DFT results

crystal	symmetry	system	functional	largest spin moment on one atom [μB]
tetragonal ordered InP0.5As0.5	P-4m2	neutral indium monovacancy (VIn), 32-atom cell	HSE06	0.231